Simulation summary

At the HISS+SOC level, a (100)-oriented surface of AuPSr in #109 (thickness t = 10.7 Å) (remark: doubtful: this k-mesh is coarse for a metal) shows a work function of 3.36 eV.

According to r²SCAN, a S substitutional on P (SP) in CaPRh in #198 (substituted fraction x = 1/8) has a substitution energy of -0.14 eV.

According to GGA-PBEsol, Bi₂Ga₂Sn in #139 has a bulk modulus of 54 GPa.

At the GGA-PBEsol level, a neutral vacant Al site (VAl) (site 2 of 5) in ordered W₀.₅Mo₀.₅Al₅ in #149 (supercell size: 36 atoms, reference: pure elements) shows a defect formation energy of 2.06 eV.

According to MS-PBEl, Si substituting for Ge in La4Ge3 in I-43d (1 in 12) has a density of states within about 0.4 eV of the Fermi level of 0.482 states/eV per atom.

According to PBEsol+U, Au₄Er in #87 has a net moment of 0.61 μB/atom.

At the r²SCAN level, MnO₅Se₂ in #15 shows a largest spin moment on one atom of 4.387 μB.

According to HISS, a sheet of HfSSe in C2/m (3 layers) has an ionization energy of 6.75 eV.

According to r2SCAN+SOC, As₂Sr₃ in #71 has a mean electron mass of 0.19 m_e.

According to MACE-MPA-0 (machine-learned potential), Ag₃RbTe₂ in #12 has a shear modulus (Hill average) of 6.24 GPa, a Young's modulus (Hill average) of 15.87 GPa, an elastic constant C11 of 21.73 GPa, an elastic constant C12 of 8.38 GPa, an elastic constant C13 of 8.08 GPa and an elastic constant C33 of 14.05 GPa.

At the r²SCAN level, a C substitutional on N (CN) in BClN₂Zr in #119 (substituted fraction x = 1/10) shows a lattice constant a of 3.966 Å, a lattice constant c of 8.888 Å, a mean distance from the doped site to its nearest neighbour of 1.453 Å and a change in volume per atom of 1.448 %.

According to MS-B86bl, a (110)-oriented surface of In₅S₇ in #12 (thickness t = 3.6 Å) has a density of states within about 0.2 eV of the Fermi level of 0.408 states/eV per atom.

According to GGA-PBEsol, ZrMo2O8 in C2/m has an onset of strong absorption (10 per μm) of 3.265 eV, a reflectance at 589 nm of 16.86 %, a refractive index at 589 nm of 2.393, an extinction coefficient at 589 nm of 0.000, a refractive index at 193 nm of 1.952 and an extinction coefficient at 193 nm of 1.329.

At the HSE level, In6P5As in Pmm2 shows a calculated widest gap near the Fermi level of 1.185 eV and a calculated gap between filled and empty levels of 1.185 eV.

According to PET-OMat-S (machine-learned potential), a (112̄0)-oriented surface of BiHSrZn in #156 (thickness t = 9.0 Å) has a surface energy of 0.43 J/m2.

At the r²SCAN level, Co₂V₃Zr in #42 (remark: doubtful: the cell and its end members may not have kept one structure) shows an energy of mixing from V2Co and Zr2Co in the I4/mcm structure of 73.91 meV/atom.

According to GGA-PBEsol, a Ga substitutional on In (GaIn) in L12 In₃U (substituted fraction x = 1/24) (remark: doubtful: the result may have an error that comes from the set-up or the analysis) has a largest spin moment on one atom of 2.395 μB.

At the HSEsol level, a N substitutional on C (NC) (site 1 of 3) in C₅OZr₆ in #12 (substituted fraction x = 1/20) shows a density of states within about 0.4 eV of the Fermi level of 0.186 states/eV per atom.

According to DFT-LDA, a Sr substitutional on K (SrK) in KO₃Ta in #221 (25% Sr doping) has a calculated widest gap near the Fermi level of 2.390 eV and a calculated gap between filled and empty levels of 0.000 eV. As measured, undoped KO3Ta (perovskite, Pm-3m) has a band gap of 3.5 eV.

At the r2SCAN+D3(BJ)+SOC level, a Cl substitutional on Te (ClTe) in NbSe₂Te₂Zr in #10 (substituted fraction x = 1/8) (remark: doubtful: it includes the strain energy of another functional's geometry) shows a substitution energy of -1.55 eV.

According to r²SCAN, ordered BeCu₂Si₀.₅Ge₀.₅Se₄ in #44 has a density of states within about 0.4 eV of the Fermi level of 0.251 states/eV per atom and an energy of mixing from BeCu2SiSe4 and BeCu2GeSe4 in the Amm2 structure of -1.222 meV/atom.

At the GGA-PBEsol level, AgAl₄InSe₈ in #111 shows an elastic constant C33 of 42.65 GPa, an elastic constant C44 of 18.24 GPa, a highest zone-centre vibration of the computed cell of 412.6 cm⁻¹, an energy of mixing from AgIn5Se8 and AgAl5Se8 in the P-42m structure of -0.297 meV/atom, a Poisson's ratio (Hill average) of 0.295 and a longitudinal speed of sound in a polycrystal of 3.634 km/s.

At the r²SCAN level, a thin film exposing the (100) face of AsFSrZn (roughly 8 Å in thickness, outermost As sites occupied by P) shows an ionization energy of 3.75 eV.

According to r2SCAN+SOC, a neutral Sb vacancy (4-fold site) in Sr2Pd4SnSb3 in P-4m2 (30-atom cell) has a density of states within about 0.4 eV of the Fermi level of 0.487 states/eV per atom.